Calculated properties

According to DFT-PBEsol, random vacancies on the Si sublattice of V₃Si (Pm3̄n) (defect concentration 25% on the Si sublattice, 6.2 per 100 sites overall, FM starting configuration) (remark: many defects may have changed form on relaxing) has a DOS at EF of 1.2 states/(eV atom).

According to DFT-r2SCAN, a free-standing 0.61 nm diameter [0001] nanowire of VSi2 (P6222) (15 atoms per repeat, as V5Si10) (remark: partly reconstructed from the ideal cut; magnetic here, unlike the bulk, perhaps spuriously; functionals differ widely on its moments; its moments gain little, and may vanish with more k-points) has a DOS at EF of 0.274 states/(eV atom).

At the r2SCAN on PBEsol geometries level, randomly distributed substitutional Ge on Ru sites in Ru (P6₃/mmc) (concentration of 6.2 per 100 host sites) shows a DOS at EF of 0.77 states/(eV atom).

At the LDA on PBEsol geometries level, randomly distributed substitutional Ru on Ta sites in Ta₂N (P3̄m1) (3.0 defects per 100 lattice sites, i.e. 5% of the Ta sublattice) shows a DOS at EF of 0.41 states/(eV atom).

According to RPBE on rescaled r2SCAN geometries, an isolated 0.86 nm thick (010) slab of PdSi (Pnma) (5-layer slab) has a DOS at EF of 0.462 states/(eV atom).

At the DFT-PBEsol level, randomly distributed substitutional Ir on Ni sites in NiSi (Pnma) (12.0 defects per 100 lattice sites, i.e. 24% of the Ni sublattice) shows a DOS at EF of 0.26 states/(eV atom).

At the PBEsol on rescaled r2SCAN geometries level, an unsupported nanowire of diameter 1.66 nm with its axis along [101̄0], made of MoP (P6̄m2) (modeled as a periodic Mo₄₂P₄₂ cell of 84 atoms) (remark: functionals differ widely on its moments) shows a DOS at EF of 0.809 states/(eV atom).

At the DFT-PBEsol level, randomly distributed substitutional Mo on Ti sites in TiN (Fm3̄m) (12.0 defects per 100 lattice sites, i.e. 24% of the Ti sublattice) shows a DOS at EF of 0.36 states/(eV atom).

At the r2SCAN on PBEsol geometries level, anti-site disordering in Al₂La (Fd3̄m) (S_LRO = 0.76, versus 1 for the ordered crystal and 0 for random site occupancy) (remark: from only two cells; the lattice partly rebuilt itself on relaxing) shows a DOS at EF of 0.55 states/(eV atom) and a per-atom energy increase over the pristine crystal of 0.159 eV per atom.

According to LDA on PBEsol geometries, amorphous solid Ti₇₂Si₁₈O₁₀ (melt-quench model) (remark: a learned potential made the glass) has a density of states at the Fermi energy N(EF) of 0.97 states/(eV atom).

According to LDA on PBEsol geometries, randomly placed Ni atoms on Mo sites in Mo (Im-3m) (3.0 per 100 lattice sites) has a DOS at EF of 0.65 states/(eV atom).

At the DFT-PBEsol level, randomly distributed substitutional Ge on Al sites in NiAl (Pm3̄m) (11.8 defects per 100 lattice sites, i.e. 24% of the Al sublattice) shows a DOS at EF of 0.35 states/(eV atom).

According to DFT-r2SCAN, an isolated 3.11 nm thick (111) slab of Ir (Fm3̄m) (slab of 14 atomic layers, ordered F adlayer (7.8 atoms/nm²) on the top surface) has a Fermi-level DOS normalized per conductor atom of 0.991 states/(eV atom).

At the PBEsol + non-self-consistent spin-orbit coupling on rescaled r2SCAN geometries level, an unsupported nanowire of diameter 0.46 nm with its axis along [110], made of Pt₂Si (I4/mmm) (modeled as a periodic Pt₄Si₂ cell of 6 atoms) (remark: partly reconstructed from the ideal cut) shows a DOS at EF of 0.377 states/(eV atom).

At the RPBE on rescaled r2SCAN geometries level, an isolated 0.89 nm thick (100) slab of TaC (Fm3̄m) (4-layer slab) shows a DOS at EF of 0.294 states/(eV atom).

At the PBEsol + non-self-consistent spin-orbit coupling on rescaled r2SCAN geometries level, an isolated 0.71 nm thick (111) slab of Au (Fm3̄m) (slab of 3 atomic layers, ordered H adlayer (6.8 atoms/nm²) on the top surface) shows a Fermi-level DOS normalized per conductor atom of 0.376 states/(eV atom).